{"compound": "rhombohedral Mo3PtSe8", "space_group": "R-3", "method": "DFT-HSE06", "volume [Å³ per atom]": 19.7}
{"compound": "tetragonal CeAgO", "space_group": "P4/nmm", "method": "DFT-r2SCAN", "density of states within about 0.2 eV of the Fermi level [states/eV per atom]": 0.741, "spin polarisation near the Fermi level [%]": 83.67, "largest spin moment on one atom [μB]": 0.799}
{"compound": "cubic zinc telluride", "method": "DFT-PBEsol", "theoretical band gap [eV]": 1.24, "expt.": "band gap 2.26 eV (bulk)"}
{"compound": "monoclinic Rb2TiCl2I4", "space_group": "C2/m", "method": "DFT-r2SCAN", "formation energy [eV per atom]": -1.63}
{"compound": "rhombohedral W3Mo3SnGe", "space_group": "R3", "method": "r2SCAN+SOC", "density of states within about 0.2 eV of the Fermi level [states/eV per atom]": 0.471}
{"compound": "WZrC2", "space_group": "R-3m", "method": "DFT-PBEsol", "density of states within about 0.2 eV of the Fermi level [states/eV per atom]": 0.284, "mean Fermi velocity [10⁵ m/s]": 6.000, "Drude plasma energy (mean over directions) [eV]": 5.102, "Drude plasma energy (in the basal plane) [eV]": 5.269, "Drude plasma energy (along c) [eV]": 4.749, "resistivity times mean free path, ρλ (mean over directions) [10⁻¹⁶ Ω m²]": 12.02}
{"compound": "orthorhombic GaAl3P2As2", "space_group": "Pmm2", "system": "under 6 GPa pressure", "method": "DFT-r2SCAN", "lattice constant a [Å]": 3.860, "lattice constant b [Å]": 3.860, "lattice constant c [Å]": 10.88, "density [g/cm³]": 3.712, "mean distance to the nearest neighbour [Å]": 2.354, "shortest distance from Al to its first shell of neighbours [Å]": 2.331}
{"compound": "Hf2Si3C5", "space_group": "I-4m2", "method": "DFT-HSE06", "remark": "doubtful", "theoretical band gap [eV]": 0.43}